Computed values

r2SCAN+D3(BJ) run on ZrS2 [P63mc], Se substituting for S (site 1 of 2), 1 in 16 finished: substitution energy E_sub = 0.5 eV